Calculated properties

- hydroxylated α-cristobalite SiO2(101) with 4.9 single silanols per nm², reaction O-Zr(NMe2)3* + O → O-Zr(NMe2)2(NMeCH2)* + OH (hydrogen abstraction by a radical; following O-H* + Zr(NMe2)4 → O-Zr(NMe2)3* + HNMe2; the grafted Zr is bonded to one O and one OH of the surface), 1.63 nm² cell: HSE06-D3(BJ)//r2SCAN+rVV10 (remark: not checked against measurements; other bonds change too; the starting surface has a lower form) reaction energy (from the separated reactants to the separated products) -1.07 eV
- CH3CHC(a) → CH2CHC(a) + H(a) on the Rh(100) facet: RPBE//rev-vdW-DF2 (remark: not checked against measurements) reaction energy (each species adsorbed separately) 0.14 eV